Simulation summary

Crystal & Case & Theory & Remark & Energy change from the stoichiometric interface, relative to N$_2$ and O$_2$ at 0 K, uncorrected [eV per N replaced] \\
\hline
a shorted capacitor of wurtzite Al0.67Sc0.33N (0001) between Ti-ended TiN(111) electrodes & 8 cation planes thick, ordered alloy with zigzag chains of the rarer cation, rock-salt TiN strained to fit the film, abrupt single-domain model, with 1 N removed and 1 O added for each outermost cation at its top interface, polarized away from the top interface & PBEsol on r2SCAN+rVV10 geometries & not checked against measurements; the electrode is strained by up to 5.6%; includes any change in the interface's reconstruction & -1.80 \\
wurtzite Al$_{0.67}$Sc$_{0.33}$N(0001) thin-film capacitor with its top and bottom Mo(110) electrodes shorted together & 8 cation planes thick, ordered alloy with zigzag chains of the rarer cation, bcc Mo strained to fit the film, abrupt single-domain model, with 1 N removed and 1 O added for each outermost cation at its top interface, polarized away from the top interface & PBEsol with a finer k-mesh on r2SCAN+rVV10 geometries & not checked against measurements; includes any change in the interface's reconstruction & -2.17 \\